First-principles data

formula, method, remark, hole barrier [eV]
Ba3Ca on amorphous ZrO2, r2SCAN with HSE06 band edges, a learned potential made the glass; doubtful, 4.34
a-Al0.5Ga0.5O1.09N0.27/GaN stack, r2SCAN with hybrid band edges, a learned potential made the glass, 0.495
single-layer BiOCl in contact with Ag(111), r2SCAN+rVV10 with HSE06 band edges, "this method failed a lab check: a barrier's change between two contacts, against spectra", 3.80
BeGa on top of a-Al2O3, r2SCAN with HSE06 band edges, a learned potential made the glass; doubtful, 4.61